Ba5Sr2O5(O2)2 [I4/mmm] / r2SCAN / bulk modulus 78 GPa
CdMnSiO5 [C2/c, no. 15] / r2SCAN / bulk modulus 150 GPa